First-principles data

Calculations on YNiAu (P2₁/c, monoclinic) with MACE-MPA-0 (machine-learned potential) (remark: without LO-TO splitting) yield a maximum zone-center phonon frequency (no LO-TO splitting) of 218 cm⁻¹.

With optPBE-vdW, we obtain for a (010) film of Sc₂Ni₂Zn (film thickness ~8 Å, plane indexed on the ordered lattice, Ir replacing the outermost Ni atoms) a density of states N(E) averaged over approximately E_F ± 0.2 eV of 0.712 states/eV per atom.

With PBEsol, we obtain for a neutral barium vacancy (site 1 of 2) in Ba₃ScHf₂O₉ (P3̄m1, trigonal) (30-site supercell) a density of states N(E) averaged over approximately E_F ± 0.4 eV of 0.810 states/eV per atom.

With MACE-MPA-0 (machine-learned potential), we obtain for CaCo4As2 (P42/mnm) a lowest zone-center optical phonon frequency (negative if imaginary) of 111.5 cm⁻¹.

With PBEsol, we obtain for Co3Ag2PdSb6 (R-3) a density of states N(E) averaged over approximately E_F ± 0.4 eV of 0.636 states/eV per atom, a highest phonon frequency at q = 0 for the cell used in the calculation of 223.4 cm⁻¹ and a mixing energy relative to CoPdSb₂ and CoAgSb₂ in the P3̄m1 structure of 6.886 meV atom⁻¹.

Calculations on the NdRh₂B₂C(100) surface (I4/mmm, tetragonal) (slab thickness = 5.7 Å) with vdW-DF2 yield a net magnetization of 0.53 μ_B/atom.

With HSE06+D3(BJ), we obtain for Cl substituting for S (site 1 of 4) in TaSn3S8 (P2/m) (1 in 16) an energy of substitution of 0.16 eV.

Calculations on a neutral nickel vacancy (next to 6 Cu, 2 Ga and 4 Ni) in Ni₃Cu₂Ga (Cmmm, orthorhombic) (36-atom supercell, referenced to the pure elements) with r²SCAN+rVV10 yield a defect formation enthalpy ΔH_f of 1.30 eV.

Calculations on InBi (Cmce, orthorhombic) with LDA yield a density of states N(E) averaged over approximately E_F ± 0.4 eV of 0.576 states/eV per atom.

With PET-OMat-S (machine-learned potential), we obtain for neutral thallium on the lutetium site (8-fold site) in Lu₅Tl₃ (P6₃/mcm, hexagonal) (supercell of 32 atoms, under thallium-rich conditions) a defect formation enthalpy ΔH_f of 0.37 eV.

Calculations on a chlorine substitutional on selenium (site 2 of 4) in Cd₅Hg₃S₄Se₄ (R3m, rhombohedral) (1 in every 12 substituted) with r²SCAN+SOC (remark: doubtful: it includes the strain energy of another functional's geometry) yield an energy of substitution of -0.20 eV.

With HSE06, we obtain for neutral magnesium on the silver site (5-fold site) in Ba₂MgAg₃Sn₄ (P4̄m2, tetragonal) (30-site supercell) a density of states N(E) averaged over approximately E_F ± 0.4 eV of 0.361 states/eV per atom.

With LDA, we obtain for the MgPbSnS₃(112̄0) surface (P3m1, trigonal) (slab thickness = 5.9 Å) an electron affinity (EA) of 4.27 eV.

Calculations on the YAgSe₂(001) surface (P4̄2₁m, tetragonal) (slab thickness = 8.6 Å) with rSCAN yield an electron affinity (EA) of 3.54 eV.

Calculations on a (110) film of Sc₅GeS₄ (t_film ≈ 12 Å, surface ∥ parent {210}_cubic) with PBEsol yield a WF of 2.79 eV.

As measured, RhGe4 (P3121) has a band gap of 0 eV (hexagonal, a metal, no gap). With HSE06, we obtain for RhGe4 (P3121) a theoretical bandgap energy of 0.00 eV.

With HSE06, we obtain for Sr₂AgGe₂ (C2/m, monoclinic) a density of states N(E) averaged over approximately E_F ± 0.2 eV of 0.336 states/eV per atom.

With r²SCAN, we obtain for ThPtIn (P6̄2m, hexagonal) a V/N of 23.3 Å³ per atom.

Calculations on the Sr₂Pd₂Ga(100) surface (Immm, orthorhombic) (slab thickness = 4.3 Å) with rMGGAC yield a WF of 2.41 eV.

With HSE06, we obtain for Ba₂InO₃Cl (P4/nmm, tetragonal) a theoretical bandgap energy of 3.43 eV.

Calculations on the MgLaSn(100) surface (I4/mmm, tetragonal) (slab thickness = 4.5 Å) with PBEsol yield a theoretical bandgap energy of 0.00 eV.

With HSE06, we obtain for the PdNiP(100) surface (P4/nmm, tetragonal) (slab thickness = 7.1 Å) (remark: doubtful: it includes the strain energy of another functional's geometry) an E_surf of 0.90 J/m².

Calculations on BeCN₂ (I4̄2d, tetragonal) with HSEsol yield a theoretical minimum direct band gap of 5.859 eV.

Calculations on a nickel substitutional on ruthenium in B2 TiRu (Pm3̄m, cubic) (1 in every 16 substituted) with r²SCAN yield an energy of substitution of 1.31 eV.

With HSE06, we obtain for Rb₃BiS₄ (I4̄3m, cubic) an a of 8.172 Å, a crystal density of 3.612 g/cm^3, an average distance from each atom to its closest neighbor of 2.782 Å and a Bi–neighbour distance averaged over the 4 closest atoms of 2.449 Å.

Calculations on a germanium substitutional on silicon in HfSn₂SiO₈ (I4̄m2, tetragonal) (1 in every 4 substituted) with r²SCAN yield an a of 6.704 Å, a cell parameter along the c axis of 6.409 Å, a mean distance between the dopant and its 4 nearest neighbours of 1.760 Å and a ΔV/V (per-atom volumes) of 0.718 %.

With r²SCAN, we obtain for the TaMoFe₄(101̄0) surface (P3̄m1, trigonal) (slab thickness = 4.0 Å) a density of states N(E) averaged over approximately E_F ± 0.2 eV of 1.076 states/eV per atom, a spin polarisation of the electronic states near the Fermi level of -31.45 % and a largest local spin magnetic moment μ_spin of 2.878 Bohr magnetons.

With r²SCAN, we obtain for V₂SnO₆ (Cm, monoclinic) a ΔE_f of -2.28 eV/atom.

With PBEsol, we obtain for a neutral lanthanum vacancy in LaSnSe (P4/nmm, tetragonal) (24-atom supercell, referenced to the pure elements) a defect formation enthalpy ΔH_f of 5.12 eV.

Calculations on a phosphorus substitutional on germanium (site 4 of 6) in ordered Sn₀.₂₅Ge₀.₇₅ (P6̄m2, hexagonal) (1 in every 36 substituted) with SevenNet-0 (machine-learned potential) yield an energy of substitution of 0.04 eV.

With PBEsol, we obtain for a silicon substitutional on antimony (site 3 of 4) in In₅Al₂Sb₇ (Imm2, orthorhombic) (1 in every 14 substituted) an energy of substitution of 0.94 eV.

With LDA, we obtain for Fe2TlS2 (I4/mmm) a density of states N(E) averaged over approximately E_F ± 0.4 eV of 0.501 states/eV per atom.